1. cadmium tin selenide CdSn₃Se₄ [R-3m, no. 166], (10-10) facet, t_film = 3.6 Å: HISS E_vac − E_VBM 4.96 eV
2. strontium silver zirconium sulfide Sr₂Ag₂ZrS₅ [C2/m, no. 12], (010) facet, t_film = 7.7 Å: DFT-HSE06 EA 3.15 eV